Calculated properties

Q: What does GGA-PBE give for a freestanding sheet of AgP₂BiSe₆ (under an in-plane biaxial strain of -3%)?
A: The directionally averaged hole effective mass (harmonic mean) is 1.204 m0, the strain energy is 12.26 meV/atom and the mean in-plane 2D stress (positive = tensile) is -1.805 N/m.

Task: estimate the r²SCAN result for BCT-ZnO (under biaxial strain of +3% in the (001) plane, other dimensions fixed).
Answer: directionally averaged hole effective mass (harmonic mean) 0.515 m0, strain energy 17.71 meV/atom and mean in-plane stress (negative in compression) 7.282 GPa
Experimentally, unstrained ZnO (wurtzite, P63mc) has a hole mass of 0.59 m_e (single value).